- LiVO(PO4)·2H2O (Cmce, #64): r²SCAN+U effective mass of electrons 7.80 m_0
- double perovskite Ca2FeSbO6: r²SCAN+U largest local spin moment inside an integration sphere 4.02 Bohr magnetons, energy by which the best altermagnetic configuration is favored over the best non-altermagnetic one -0.4 meV per magnetic atom